[HSE06] As vacancy near the interface of In0.5Al0.5As strained in-plane to the In0.5Ga0.5As(001) lattice, 5.1 Å into the In0.5Al0.5As from interface 1, at a site bonded to 2 Al + 2 In, Fermi level at the VBM of In0.5Ga0.5As, against grey As (remark: one site in one model; includes a wider rearrangement of the stack; not checked against measurements): ΔH_f (q = -2) = 5.39 eV
[HSE06] cubic Sc2O3, Ca-vacancy pair (Ca_Sc–V_Sc), in the most stable geometry along its diffusion pathway (remark: the pair may not be bound; a rival form or path lies close; not checked against measurements): lowest diagonal component of the elastic dipole tensor in its principal axes, for charge state -4 and a Fermi level at the valence band edge (positive if it swells the crystal) = 19.0 eV, intermediate principal component of the defect elastic dipole in charge state -4, Fermi energy at the valence-band maximum, positive for a defect that expands the host = 21.8 eV, most positive principal value of the elastic dipole tensor for charge state -4, Fermi level pinned at the VBM (positive for an expansive defect) = 30.0 eV
[r2SCAN+rVV10] Si(110), with one H on each top Si atom, etch step H2O2(g) → H2O (near the surface, with no covalent bond to it) + O (on the site's own Si and its neighbour Si), with the surface's Si-Si (the named bond) parted (the first reaction of H2O2 near the Si-Si chain bond of (*Si)(*SiH)2Si(OH)), 1.25 nm² cell (remark: a structure isn't fully relaxed): ZPE correction to E_a (adsorbed state → TS) = -0.06 eV, zero-point energy correction to the TS energy with respect to the isolated reactants = -0.01 eV
[DD-PBE0 on HSE06 geometries] rutile TiO2 [P42/mnm, No. 136], Cr on the Ti site (Cr_Ti), charge -1, spin 3/2, about D2h symmetry, nucleus: Ti with 6 O at 1.93 to 2.02 Å, 3.54 Å from the atom with the most spin, mean of 4 alike (remark: not checked against measurements): ⁴⁷Ti quadrupolar coupling constant = -15.0 MHz
[r2SCAN+rVV10] polar o-Hf0.75Zr0.25O2 with 12.5% of the cations replaced by Sc and 3.12% of the O sites left vacant as compensation, cell and ions relaxed to zero stress, single Hf21Zr7Sc4O62 SQS cell (remark: not checked against measurements): a = 5.209 Å, lattice constant b = 5.034 Å, cell length c = 5.075 Å
[G0W0@ωB97X-D3(BJ)//ωB97X-D3(BJ)] gaseous IrH(PF3)4, name: hydridotetrakis(trifluorophosphine)iridium (remark: not checked against measurements): ionization energy of occupied level 7, counted from the highest, degenerate levels grouped = 16.2 eV, ionization energy of occupied level 8, counted from the highest, degenerate levels grouped = 16.4 eV, ionization energy of occupied level 9, counted from the highest, degenerate levels grouped = 16.9 eV, ionization energy of occupied level 10, counted from the highest, degenerate levels grouped = 17.6 eV, ionization energy of occupied level 11, counted from the highest, degenerate levels grouped = 18.0 eV, ionization energy of occupied level 12, counted from the highest, degenerate levels grouped = 18.9 eV
[ωB97X-D3(BJ)] reactant complex of the gas-phase ligand exchange Ni(CH2CHCH2)Cp + Al(C2H5)3 → Ni(C2H5)Cp + Al(CH2CHCH2)(C2H5)2, in the singlet electronic state: Ni–C distance (bond broken in the reaction) = 1.96 Å, Mayer bond order for the nickel–carbon bond that undergoes cleavage in the reaction = 2.04, Al–C distance (bond broken in the reaction) = 1.98 Å, Mayer bond order for the aluminum–carbon bond that undergoes cleavage in the reaction = 1.03, d(Ni–C) for the bond formed by the reaction = 3.64 Å, bond order (Mayer) of the Ni–C bond formed on going from reactants to products = 0.00
[r2SCAN] amorphous Ga-Zn oxide (Ga:Zn = 1:1), O atom (neighbours Ga at 1.93 Å (which has 4 O), Zn at 2.00 Å (4 O), Zn at 2.04 Å (4 O), Ga at 2.14 Å (4 O); 2.56 Å from the defect) at an O vacancy holding one H (charge +1; as H on metal; the missing O was bonded to 3 Ga; nearest metals Ga at 1.9 Å, Ga at 2.4 Å, Ga at 2.8 Å, Zn at 2.9 Å and Zn at 3.4 Å) (remark: such values missed their lab check; a learned potential made the glass): electric quadrupole coupling constant C_Q of the O-17 nucleus = 1.88 MHz, quadrupole asymmetry parameter η = 0.30
[HSE06 on r2SCAN geometries] InGaAs2, recoiling In atom, CuAu-ordered zinc blende structure, bonded to 4 As, 144-atom cell at 0 K, kicked along [1 0.68 -0.52], 62° from pointing at a bonded neighbour, on a line that passes 1.3 Å from the As atom 4.7 Å ahead, one trajectory after a recoil of 10.9 eV (remark: not checked against measurements): stored energy E_stored of the displacement damage after structural relaxation = 5.01 eV
[r2SCAN ΔSCF on r2SCAN+rVV10 geometries] clean Co(0001), C atom (in CO; bonded to O, and to Co of the surface) of the adsorbed product of the step CCTBA → CO* + C11H10Co2O5* (CCTBA dissociates at its Co-C bond), coverage = 1.19/nm2 (remark: not checked against measurements; the product may have lower forms): core-level C 1s binding-energy shift (relative to C bonded to O and Co in gaseous CCTBA, a mean over 6 such atoms, after adding the adsorbate-free surface's work function) = -2.53 eV, initial-state part of the C 1s shift (relative to C bonded to O and Co in gaseous CCTBA, a mean over 6 such atoms, after adding the adsorbate-free surface's work function) = 0.12 eV, final-state (screening) part of the C 1s shift (relative to C bonded to O and Co in gaseous CCTBA, a mean over 6 such atoms, after adding the adsorbate-free surface's work function) = -2.65 eV
[PBEsol] β-Si3N4(0001) surface terminated with 6.0 NH2 and 6.0 NH per nm², band of the N-H stretch of NH bonded to two Si (one mode per cell) at the reacting site after the step N-H* + HfBr4 → N-HfBr3* + HBr, cell area 1.5 nm² (remark: not checked against measurements; the product may have lower forms): IR intensity per cell from the dynamic dipole normal to the surface = 1.5 km/mol
[transition-state theory on r2SCAN+rVV10] amorphous SrTiO3, reaction Sr-O + H2 → Sr-H + H-O of one molecule with one Sr-O bond, at one 2.36 Å bond picked as typical, with the attacked Sr bonded to 8 O, and the leaving O to 1 Ti and 3 Sr at angles of 102°, 110° and 118° to the bond (remark: not checked against measurements; a learned potential made the glass; other bonds change too; reducing the cations instead may be far more favourable; includes the molecule's move from another atom, where it may react more easily; the attacked bond doesn't fully break; no tunnelling or back reaction): lg A at 25 °C (prefactor A in s⁻¹, incl. ZPVE contribution) = 11.6, lg A at 400 °C (prefactor A in s⁻¹, incl. ZPVE contribution) = 11.8, lg A at 900 °C (prefactor A in s⁻¹, incl. ZPVE contribution) = 11.8
[LAK on r2SCAN geometries] amorphous Ga-Zn-O with Ga:Zn = 1:5, Zn atom (bonded to 4 O; 3.15 Å from the defect) at an O vacancy (charge 0; the missing O was bonded to 1 Ga and 2 Zn; nearest metals Zn at 1.6 Å, Zn at 1.6 Å, Ga at 1.6 Å, Zn at 3.2 Å and Zn at 3.4 Å) (remark: such values missed their lab check; a learned potential made the glass; the sign means little, as η is near 1): ⁶⁷Zn quadrupole coupling constant (C_Q) = -22.2 MHz
[r2SCAN+rVV10//rev-vdW-DF2] RhCl(CO) adsorbed on O-precovered Rh(211) with 15.0 O atoms per nm², surface cell area 1.07 nm² (remark: the same calculation in rev-vdW-DF2 missed its lab check on clean surfaces; the surface itself rearranges; the layer rearranges into a higher form than its reference, and a lower one may exist; the search may have missed a lower arrangement of the layer; the slab's lower magnetic state isn't used; it binds differently on the clean surface): shift in adsorption energy vs. the clean surface (positive if weaker) = 1.95 eV
[HSE06] monoclinic ZrO2 [P21/c, No. 14], S on the O site (S_O), charge -1, spin 1/2, on the O site with 3 Zr at a mean 2.09 Å, about C1 symmetry, nucleus: Zr with 7 O at 2.06 to 2.30 Å, 5.63 Å from the atom with the most spin (remark: hardly checked against measurements for such a metal; much of the isotropic part may be the PAW potential's error; the isotropic part is numerically unsure by about 3 MHz; the orbital term is left out, and may be large; the isotropic part lacks core polarization): ⁹¹Zr isotropic hyperfine coupling constant = -5.06 MHz
[r2SCAN+rVV10//rev-vdW-DF2] surface reaction CH3CCH_ads → CH2CCH_ads + H_ads on C54-type TiSi2(131) terminated by both Si and Ti atoms (axis convention a < b < c) (remark: not checked against measurements): reaction energy at infinite separation of the adsorbed species = 0.20 eV